Calculated properties

compound & symmetry & case & method & remark & result \\
\hline
magnesium cadmium zinc oxide MgCdZn2O4 & P3m1 & P3m1 site ordering, fraction of unlike pairs = 40% & SevenNet-0 (machine-learned potential) & - & volume 13.4 Å³ per atom \\
B1 lead sulfide & - & biaxial ε∥ = -1.5%, (001) plane & optB86b-vdW & - & lowest optical phonon at the zone centre (negative if imaginary) 66.54 cm⁻¹ \\
Zn2PBr & R3m & biaxial ε∥ = +1%, (0001) plane & PBE+D3(BJ) & - & energy relative to the unstrained cell 1.795 meV/atom; mean in-plane stress, positive in tension 1.313 GPa \\
Li2Ag4PtNi intermetallic & R-3m & - & PW91 & - & calculated band gap 0.00 eV \\
zinc mercury telluride Zn2HgTe3 & Imm2 & - & DFT-PBE & - & calculated band gap 0.29 eV \\
FePd & P63/mmc & - & MACE-MPA-0 (machine-learned potential) & - & formation energy 0.02 eV per atom \\
ordered InP0.5Sb0.5 & R3m & at 8 GPa & optB86b-vdW & doubtful & density of states within about 0.2 eV of the Fermi level 0.032 states/eV per atom \\
AlTaO4 (aluminum tantalate) & C2/c & biaxial ε∥ = +0.75%, (001) plane & SevenNet-0 (machine-learned potential) & - & energy relative to the unstrained cell 0.626 meV/atom; mean in-plane stress, positive in tension 1.364 GPa \\